Crystal & Symmetry & System & Functional & Result \\
\hline
rhombohedral Zn$_{14}$MgSi$_{13}$O$_{42}$ & R3 & - & PBEsol & max. atomic spin moment m$_{s}$ 0.117 μB \\
Mg5In & Amm2 & (100) surface, 4.8 Å film & r2SCAN & surface formation energy 0.79 J/m² \\
Ti2Cr2Al7Ga5 & I-42m & - & TM & net spin moment 0.25 μ_B/atom \\
Cu3TeS3F & R3m & neutral Cu interstitial, 32-atom cell & PBEsol & largest host-atom relaxation distance 1.993 Å \\
LuYO4 & Cm & - & PBEsol & ΔE$_{f}$ -3.03 eV/atom \\
Mg5ZrTa3 & Imm2 & - & PBEsol & longitudinal wave velocity of the polycrystalline aggregate 4.486 km s⁻¹; polycrystalline shear wave velocity 2.642 km s⁻¹; Θ$_{D}$ (elastic) 320.5 K \\
LiAlH4 & I41/a & (001) surface, 7.8 Å film & HSE06 & valence band maximum below the vacuum level 7.29 eV \\
trigonal TaNbW$_{2}$S$_{8}$ & P3m1 & neutral vacancy on the tungsten sublattice (site 2 of 2), 36-atom cell & HSE06 & near-Fermi-level density of states (DOS, window half-width ≈ 0.4 eV) 0.308 states/eV per atom \\